With PBEsol on HSE06 geometries, we obtain for Ga on P's site in zinc-blende InP [F-43m] (charge +3, spin 1/2, about Cs symmetry, nucleus: P with 4 In at 2.54 to 2.56 Å, 7.23 Å from the atom with the most spin, mean of 2 alike) (remark: this charge is never the stable one; the isotropic part lacks core polarization; in a test radical the isotropic part was over 25% off the all-electron value) an isotropic hfcc a(³¹P) of 19.9 MHz and a ³¹P anisotropic hyperfine coupling constant b (A∥ = a + 2b) of 6.10 MHz.